First-principles data

* Ni<sub>5</sub>Ge in Cmmm, #65, (010) slab, thickness t = 5.2 Å: DFT (LDA) density of electronic states g(E) within roughly 0.2 eV on either side of the Fermi level 1.245 states/eV per atom, spin polarisation in the vicinity of the Fermi level -47.95 %, max. atomic spin moment m<sub>s</sub> 0.366 μ_B
* SrHfIr2Al in I-4m2: DFT-r2SCAN density of electronic states g(E) within roughly 0.2 eV on either side of the Fermi level 0.483 states/eV per atom
* IrPtSi in F-43m, #216: r²SCAN+D3(BJ)-ATM density of electronic states g(E) within roughly 0.2 eV on either side of the Fermi level 0.283 states/eV per atom, mean carrier speed at the Fermi energy 10.95 10⁵ m/s
* Fe2CoPd3 in P4/mmm, (110) surface, 3.7 Å film: vdW-DF-C09 density of electronic states g(E) within roughly 0.2 eV on either side of the Fermi level 1.234 states/eV per atom, spin polarisation in the vicinity of the Fermi level -74.63 %, max. atomic spin moment m<sub>s</sub> 3.165 μ_B
* Zr<sub>2</sub>WGe<sub>2</sub> in P4/mbm, #127, (100) slab, thickness t = 10.2 Å: DFT-HSE06 density of electronic states g(E) within roughly 0.2 eV on either side of the Fermi level 0.584 states/eV per atom
* WCr<sub>8</sub> in I4/mmm, #139, (110) slab, thickness t = 6.1 Å: TASK density of electronic states g(E) within roughly 0.2 eV on either side of the Fermi level 0.965 states/eV per atom
* Ti<sub>3</sub>Ir in Fm-3m, #225, (110) slab, thickness t = 11.0 Å: rMS-RPBEl density of electronic states g(E) within roughly 0.2 eV on either side of the Fermi level 1.604 states/eV per atom
* V<sub>5</sub>Mn<sub>6</sub>Ge in Cmmm, #65, (010) slab, thickness t = 18.1 Å: DFT-PBEsol (remark: doubtful) density of electronic states g(E) within roughly 0.2 eV on either side of the Fermi level 0.752 states/eV per atom, spin polarisation in the vicinity of the Fermi level -16.19 %, max. atomic spin moment m<sub>s</sub> 1.495 μ_B
* plutonium in Fddd, #70, (010) slab, thickness t = 6.9 Å: DFT-r2SCAN density of electronic states g(E) within roughly 0.2 eV on either side of the Fermi level 2.732 states/eV per atom
* MnFe<sub>4</sub>Ni<sub>5</sub> in P4/m, #83, (110) slab, thickness t = 7.8 Å: DFT-PBEsol density of electronic states g(E) within roughly 0.2 eV on either side of the Fermi level 0.990 states/eV per atom, spin polarisation in the vicinity of the Fermi level -30.22 %, max. atomic spin moment m<sub>s</sub> 3.108 μ_B
* Rh<sub>2</sub>Zn in I4/mmm, #139: vdW-DF3-opt2 density of electronic states g(E) within roughly 0.2 eV on either side of the Fermi level 1.270 states/eV per atom, mean carrier speed at the Fermi energy 2.867 10⁵ m/s
* VRh in Cmmm, (100) surface, 8.6 Å film: DFT-PBEsol density of electronic states g(E) within roughly 0.2 eV on either side of the Fermi level 1.204 states/eV per atom
* CaLaNiCu in Amm2, #38, (110) slab, thickness t = 5.7 Å: DFT-PBEsol density of electronic states g(E) within roughly 0.2 eV on either side of the Fermi level 0.810 states/eV per atom
* Ni3Sn in P63/mmc, (0001) surface, 8.4 Å film: DFT-r2SCAN (remark: doubtful: the average over energy may be far from the value at the Fermi level itself, and can even change the other way) density of electronic states g(E) within roughly 0.2 eV on either side of the Fermi level 1.139 states/eV per atom
* RuRhAl<sub>2</sub> in Fm-3m, #225: DFT-HSE06 density of electronic states g(E) within roughly 0.2 eV on either side of the Fermi level 0.206 states/eV per atom, mean carrier speed at the Fermi energy 11.00 10⁵ m/s
* Zr<sub>3</sub>VS<sub>8</sub> in R-3m, #166, 2D slab, N = 2 layers: r²SCAN+D3(BJ) density of electronic states g(E) within roughly 0.2 eV on either side of the Fermi level 0.284 states/eV per atom, spin polarisation in the vicinity of the Fermi level 99.15 %, max. atomic spin moment m<sub>s</sub> 1.151 μ_B
* Y5ScCu4 in P4/mmm, (110) surface, 4.8 Å film: DFT-PBEsol density of electronic states g(E) within roughly 0.2 eV on either side of the Fermi level 1.202 states/eV per atom
* MgSc<sub>2</sub>N in P6<sub>3</sub>/mmc, #194: HSEsol density of electronic states g(E) within roughly 0.2 eV on either side of the Fermi level 0.764 states/eV per atom
* Rb2TcCl2I4 in C2/m, (110) surface, 6.1 Å film: DFT-HSE06 (remark: doubtful: the run may have ended in a false, metastable or unconverged electronic or spin state) density of electronic states g(E) within roughly 0.2 eV on either side of the Fermi level 0.459 states/eV per atom
* Zr<sub>8</sub>Sn in I4/mmm, #139, (110) slab, thickness t = 6.8 Å: HISS density of electronic states g(E) within roughly 0.2 eV on either side of the Fermi level 1.567 states/eV per atom
* Zr<sub>5</sub>Te<sub>4</sub> in I4/m, #87: SG4 density of electronic states g(E) within roughly 0.2 eV on either side of the Fermi level 0.634 states/eV per atom
* B11 TiAu in P4/nmm, (100) surface, 5.0 Å film: HISS density of electronic states g(E) within roughly 0.2 eV on either side of the Fermi level 0.782 states/eV per atom
* VMo<sub>6</sub> in R-3m, #166, (0001) slab, thickness t = 6.3 Å: SCAN+rVV10 density of electronic states g(E) within roughly 0.2 eV on either side of the Fermi level 0.918 states/eV per atom
* RhBi2 in P21/c, (010) surface, 13.6 Å film: WC density of electronic states g(E) within roughly 0.2 eV on either side of the Fermi level 0.472 states/eV per atom
* Zr<sub>3</sub>CoNi<sub>2</sub>Al<sub>3</sub>, (10-10)-oriented slab, around 12 Å in thickness, indices relative to the ordered structure's axes, outermost Ni exchanged for Fe: DFT-r2SCAN (remark: doubtful) density of electronic states g(E) within roughly 0.2 eV on either side of the Fermi level 0.672 states/eV per atom, spin polarisation in the vicinity of the Fermi level 5.53 %, max. atomic spin moment m<sub>s</sub> 1.690 μ_B
* Ag<sub>3</sub>Cu<sub>7</sub> in Pmmm, #47: DFT-r2SCAN density of electronic states g(E) within roughly 0.2 eV on either side of the Fermi level 0.291 states/eV per atom
* ScAuAgGa in F-43m, #216, (110) slab, thickness t = 9.2 Å: vdW-DF density of electronic states g(E) within roughly 0.2 eV on either side of the Fermi level 0.532 states/eV per atom
* Nb<sub>2</sub>Mo<sub>3</sub> in R-3m, #166, (11-20) slab, thickness t = 9.0 Å: DFT-r2SCAN density of electronic states g(E) within roughly 0.2 eV on either side of the Fermi level 0.722 states/eV per atom
* Fe<sub>5</sub>B<sub>2</sub> in Cmmm, #65, (100) slab, thickness t = 7.2 Å: DFT-HSE06 density of electronic states g(E) within roughly 0.2 eV on either side of the Fermi level 0.196 states/eV per atom, spin polarisation in the vicinity of the Fermi level 21.33 %, max. atomic spin moment m<sub>s</sub> 3.272 μ_B
* CaYPt2, (110) film, about 10 Å thick (on the ordered crystal's own axes): DFT-PBEsol density of electronic states g(E) within roughly 0.2 eV on either side of the Fermi level 0.478 states/eV per atom
* Sc<sub>6</sub>In<sub>2</sub>N in Fm-3m, #225, (111) slab, thickness t = 5.1 Å: DFT-r2SCAN density of electronic states g(E) within roughly 0.2 eV on either side of the Fermi level 1.360 states/eV per atom
* LaZr<sub>8</sub> in I4/mmm, #139, (001) slab, thickness t = 4.5 Å: r²SCAN+SOC (remark: doubtful) density of electronic states g(E) within roughly 0.2 eV on either side of the Fermi level 1.099 states/eV per atom